crystal & symmetry & case & functional & result & lab value \\
\hline
C40 CrSi$_{2}$ & P6$_{2}$22 & uniaxial [0001] strain of -1.2% & r2SCAN & lattice constant a 4.378 Å; lattice constant c 6.240 Å; density 5.202 g/cm³; mean distance to the nearest neighbour 2.433 Å; shortest distance from Cr to its first shell of neighbours 2.435 Å; longest distance from Cr to its first shell of neighbours 2.531 Å & unstrained CrSi2 (C40, P6222): density 4910 kg/m³; unstrained CrSi2 (γ hP9, P6222): a = 4.42 Å \\
tetragonal Al$_{4}$GaN$_{2}$P$_{3}$ & I$\bar{4}$m2 & - & r2SCAN & lattice constant a 3.579 Å; lattice constant c 24.60 Å; density 3.147 g/cm³; mean distance to the nearest neighbour 2.122 Å & - \\
monoclinic ZrLaBa$_{2}$O$_{6}$ & C2/m & uniaxial [010] strain of -1.6% & r2SCAN & lattice constant a 10.70 Å; lattice constant b 6.068 Å; lattice constant c 6.274 Å; density 5.967 g/cm³; mean distance to the nearest neighbour 2.242 Å; shortest distance from Zr to its first shell of neighbours 2.093 Å & - \\
trigonal Sc$_{6}$O & P$\bar{3}$1m & at a pressure of 2 GPa & r2SCAN & lattice constant a 5.654 Å; lattice constant c 5.168 Å; density 3.316 g/cm³; mean distance to the nearest neighbour 2.227 Å; shortest distance from Sc to its first shell of neighbours 2.227 Å; longest distance from Sc to its first shell of neighbours 2.227 Å & - \\